compound; space group; case; theory; remark; result
Zr2V3Cr; R-3m; point defect Ti(V), site fraction 1/12; HSE06; -; density of states within about 0.4 eV of the Fermi energy 0.790 states/eV per atom
ordered Ge0.5SiSn0.5C; P63mc; -; HSE06; -; density of states within about 0.4 eV of the Fermi energy 0.092 states/eV per atom
TiIrCuAl; F-43m; neutral Ti-on-Al antisite, 32-atom cell; HSE12s; -; density of states within about 0.4 eV of the Fermi energy 0.538 states/eV per atom
TaNbMo2; P4/mmm; W substituting for Ta, 1 in 8; r2SCAN+SOC; -; density of states within about 0.4 eV of the Fermi energy 0.631 states/eV per atom
ordered Sr4.5Ca0.5Si3; C2/m; point defect V(Sr)[0] (site 2 of 3), 32-atom supercell; PBEsol; -; density of states within about 0.4 eV of the Fermi energy 0.640 states/eV per atom
Nb3Au2; I4/mmm; point defect Ru(Au), site fraction 1/10; r2SCAN+rVV10; -; density of states within about 0.4 eV of the Fermi energy 0.666 states/eV per atom
Ba4AsSe2; Cmcm; -; PBEsol; -; "density of states within about 0.4 eV of the Fermi energy 0.571 states/eV per atom; G_VRH 14.34 GPa; Young's modulus (Voigt–Reuss–Hill average) 37.37 GPa; Poisson's ratio (Voigt–Reuss–Hill average) 0.302; longitudinal wave velocity of the polycrystalline aggregate 3.192 km/s; vt (polycrystal) 1.699 km/s"
Zr5Zn; P4/mmm; -; r2SCAN+SOC; -; density of states within about 0.4 eV of the Fermi energy 1.129 states/eV per atom
Cu11In9; P2/m; point defect Cd(In) (site 1 of 5), site fraction 1/18; r²SCAN; -; density of states within about 0.4 eV of the Fermi energy 0.245 states/eV per atom
YAuBi2; C2/m; -; HSE06; -; density of states within about 0.4 eV of the Fermi energy 0.336 states/eV per atom
Hf2CrN3; P-3m1; Al substituting for Cr, 1 in 8; r2SCAN+rVV10; -; "density of states within about 0.4 eV of the Fermi energy 0.272 states/eV per atom; spin polarisation of the electronic states near the Fermi level -21.53 %; cell spin magnetic moment 14.19 μ_B; maximum site-projected spin moment 2.187 μ_B"
FeZn2Al6; P-62m; neutral Zn-on-Al antisite (13-fold site), 27-atom cell; LDA; -; density of states within about 0.4 eV of the Fermi energy 0.443 states/eV per atom
NiPd5Si3; Amm2; -; HSEsol; -; density of states within about 0.4 eV of the Fermi energy 0.168 states/eV per atom
Hf2SnSe4Te2; P3m1; -; optB88-vdW; -; density of states within about 0.4 eV of the Fermi energy 0.202 states/eV per atom
Ge5Si2C9; P1; -; vdW-DF3-opt1; -; density of states within about 0.4 eV of the Fermi energy 0.168 states/eV per atom
CaNb2Ir2; I4/mmm; point defect Mn(Ir), site fraction 1/10; PBEsol; -; density of states within about 0.4 eV of the Fermi energy 0.519 states/eV per atom
Ni6In2C; Fm-3m; point defect C(i)[0], 36-atom supercell; PBEsol; -; density of states within about 0.4 eV of the Fermi energy 0.576 states/eV per atom
Y2Ir3Zn; R-3m; point defect Mn(Ir), site fraction 1/12; PBEsol; -; "density of states within about 0.4 eV of the Fermi energy 0.733 states/eV per atom; spin polarisation of the electronic states near the Fermi level -3.89 %; cell spin magnetic moment 3.068 μ_B; maximum site-projected spin moment 2.917 μ_B"
Mg3NbIr4; P4/mmm; -; HISS; -; density of states within about 0.4 eV of the Fermi energy 0.207 states/eV per atom
CoPt3Ni3; Imm2; -; HISS; -; "density of states within about 0.4 eV of the Fermi energy 0.297 states/eV per atom; spin polarisation of the electronic states near the Fermi level -23.50 %; maximum site-projected spin moment 2.419 μ_B"
Ti2Ir2CoCuAl2; P-4m2; point defect V(Ir)[0] (site 2 of 2), 32-atom supercell; AM05; -; "density of states within about 0.4 eV of the Fermi energy 0.624 states/eV per atom; spin polarisation of the electronic states near the Fermi level 10.87 %; cell spin magnetic moment 4.295 μ_B; maximum site-projected spin moment 1.103 μ_B"
ZrSiGe; Pm; -; mBEEF; -; "density of states within about 0.4 eV of the Fermi energy 0.284 states/eV per atom; mixing enthalpy with respect to Cmcm ZrSi2 and Cmcm ZrGe2 24.27 meV/atom"
YZr2Ni9; R-3m; -; HISS; -; density of states within about 0.4 eV of the Fermi energy 0.510 states/eV per atom
6R-tantalum(IV) selenide; R3m; point defect Ru(Ta) (site 1 of 2), site fraction 1/8; r2SCAN+D3(BJ); doubtful: the cells may differ in a second way, such as a distortion that only some of them made, so their differences needn't come from the stated change; density of states within about 0.4 eV of the Fermi energy 0.404 states/eV per atom
Hf2Zn3In; Fmmm; neutral Hf-on-In antisite, 36-atom cell; HSE06; -; density of states within about 0.4 eV of the Fermi energy 0.387 states/eV per atom
AuCu3; I4/mmm; -; vdW-DF3-opt1; -; density of states within about 0.4 eV of the Fermi energy 0.297 states/eV per atom
Au4Ag2Cd3; C2/m; -; r²SCAN; -; density of states within about 0.4 eV of the Fermi energy 0.263 states/eV per atom
CsBiN; C2/m; As substituting for N, 1 in 8; PBEsol; -; density of states within about 0.4 eV of the Fermi energy 0.542 states/eV per atom
TaIrSi; Pnma; point defect Hf(Ta), site fraction 1/8; HSE06; -; density of states within about 0.4 eV of the Fermi energy 0.223 states/eV per atom
Sc4Ir7Ge6; Im-3m; point defect Ag(Ir) (6-fold site), dopant: Ag, 14.3%; HSE06; -; density of states within about 0.4 eV of the Fermi energy 0.298 states/eV per atom
Cu3Au-type NbIr3; -; Bi-for-Ir substitution, 1 in every 24 substituted; PBEsol; -; density of states within about 0.4 eV of the Fermi energy 0.426 states/eV per atom
elemental rhodium; -; vanadium substitutional, dopant: V, 12.5%; r²SCAN; -; density of states within about 0.4 eV of the Fermi energy 1.045 states/eV per atom